DFT results

Formula  System  Method  Calculated lowest direct bandgap [eV]
alpha-potassium hydrogen difluoride  -0.75% uniaxial strain along [100]  PBE  6.955